## InGaZnO4 (amorphous, quench rate = 3 K/ps), O atom (bonded to 1 In, 2 Ga and 1 Zn; 2.79 Å from the defect) at interstitial H (charge +1; as a hydroxyl; nearest metals Ga at 2.5 Å, Zn at 2.7 Å, Zn at 2.7 Å, In at 2.8 Å and Zn at 2.8 Å)
HSE06 on r²SCAN geometries results
remark: such values missed their lab check; a learned potential made the glass
NQCC C_Q for ¹⁷O: -1.76 MHz